r2SCAN+rVV10 gives a polar o-phase (Pca21) Hf₀.₅Zr₀.₅O₂ (010) film with 2 layers of metal ions and vacuum on both sides ([001] polar axis, Hf and Zr on alternating atomic planes, pristine surfaces) (remark: this method missed its lab check; the film left that phase as it relaxed, and what it became depends on the search) a Δd_1,2/d_bulk (cation layers counted from the surface, average of both surfaces) of -7.4 %.